First-principles data

compound	symmetry	case	method	remark	result
TiNi2Al5	I4/mmm	(100)-oriented surface, thickness t = 5.9 Å	DFT (PBEsol)	-	electronic density of states near the Fermi level (within about 0.2 eV) 0.483 states/eV per atom
MoPd5	-	(10-10) thin film, film thickness ca. 8 Å, Miller–Bravais indices {11-20} in the hexagonal parent, Ag substitution at the outermost Pd positions	DFT (r2SCAN)	-	electronic density of states near the Fermi level (within about 0.2 eV) 0.840 states/eV per atom
Hf2PdH2	I4/mmm	(101)-oriented surface, thickness t = 9.2 Å	DFT (r2SCAN)	-	electronic density of states near the Fermi level (within about 0.2 eV) 0.594 states/eV per atom
PdPtGe	P63mc	(10-10)-oriented surface, thickness t = 14.2 Å	DFT (r2SCAN)	-	electronic density of states near the Fermi level (within about 0.2 eV) 0.372 states/eV per atom
Ni3Au2CuSn6	P-31m	(10-10)-oriented surface, thickness t = 6.1 Å	hybrid DFT (HSE06)	-	electronic density of states near the Fermi level (within about 0.2 eV) 0.383 states/eV per atom
Co2CuSn4	R-3m	(10-11)-oriented surface, thickness t = 3.5 Å	DFT (PBEsol)	doubtful	electronic density of states near the Fermi level (within about 0.2 eV) 0.844 states/eV per atom
Hf2TaNi	P4/mmm	(110) surface, 13.2 Å film	DFT (PBEsol)	-	electronic density of states near the Fermi level (within about 0.2 eV) 0.935 states/eV per atom
Ru3RhPt2	P3m1	-	hybrid DFT (HSE06)	-	electronic density of states near the Fermi level (within about 0.2 eV) 0.788 states/eV per atom
Sc4RhAu2Ag	R-3m	-	r2SCAN+SOC	-	electronic density of states near the Fermi level (within about 0.2 eV) 0.646 states/eV per atom
Zr2Ta3Ge4	P21/c	(010) surface, 6.9 Å film	HSEsol	-	electronic density of states near the Fermi level (within about 0.2 eV) 0.468 states/eV per atom
Ba3Sr3Ca	P63/m	(0001)-oriented surface, thickness t = 10.3 Å	r2SCAN+SOC	-	electronic density of states near the Fermi level (within about 0.2 eV) 1.641 states/eV per atom
TiPtPdAu	I-4m2	(100)-oriented surface, thickness t = 7.9 Å	r2SCAN+SOC	-	electronic density of states near the Fermi level (within about 0.2 eV) 0.867 states/eV per atom
Zr3PtPd2Al3	P-62m	(10-10) surface, 11.9 Å film	r2SCAN+SOC	-	electronic density of states near the Fermi level (within about 0.2 eV) 0.626 states/eV per atom
Th2Pd2In	P4/mbm	-	hybrid DFT (HSE06)	-	electronic density of states near the Fermi level (within about 0.2 eV) 0.601 states/eV per atom
MnFePtNi3	P4mm	(110)-oriented surface, thickness t = 7.4 Å	SOGGA	-	electronic density of states near the Fermi level (within about 0.2 eV) 1.068 states/eV per atom; spin polarisation near the Fermi level -39.31 %; maximum atom-resolved spin moment 3.863 Bohr magnetons
dichromium boride (Cr2B)	I4/mcm	(100)-oriented surface, thickness t = 5.1 Å	PBEsol+SOC	doubtful: the result may owe much to the strain of another method's geometry	electronic density of states near the Fermi level (within about 0.2 eV) 0.747 states/eV per atom; maximum atom-resolved spin moment 3.112 Bohr magnetons
Sc3SiN	-	(100) thin film, with a thickness of about 9 Å, orientation given in the ordered crystal's own axes	optB88-vdW	-	electronic density of states near the Fermi level (within about 0.2 eV) 0.942 states/eV per atom
La2AuGe	Fm-3m	(110)-oriented surface, thickness t = 5.3 Å	hybrid DFT (HSE06)	doubtful	electronic density of states near the Fermi level (within about 0.2 eV) 0.901 states/eV per atom
MgNb2Ir2	P4/mbm	(100) surface, 3.8 Å film	HSEsol	-	electronic density of states near the Fermi level (within about 0.2 eV) 0.924 states/eV per atom
Ni2CuAl	Pmmm	(110)-oriented surface, thickness t = 6.2 Å	DFT (PBEsol)	-	electronic density of states near the Fermi level (within about 0.2 eV) 0.434 states/eV per atom
IrCoGa2	P4/mmm	(110)-oriented surface, thickness t = 8.3 Å	HISS	-	electronic density of states near the Fermi level (within about 0.2 eV) 0.201 states/eV per atom; spin polarisation near the Fermi level 17.08 %; maximum atom-resolved spin moment 1.861 Bohr magnetons
Mn2ZnC	P63/mmc	(10-10)-oriented surface, thickness t = 4.9 Å	hybrid DFT (HSE06)	-	electronic density of states near the Fermi level (within about 0.2 eV) 0.336 states/eV per atom; maximum atom-resolved spin moment 3.536 Bohr magnetons
Y4Ir2Pd	R-3m	(10-11) surface, 4.1 Å film	r2SCAN+D3(BJ)-ATM	-	electronic density of states near the Fermi level (within about 0.2 eV) 0.710 states/eV per atom
Ba2AgSi	R3m	(11-20) surface, 4.6 Å film	DFT (PBEsol)	doubtful	electronic density of states near the Fermi level (within about 0.2 eV) 0.659 states/eV per atom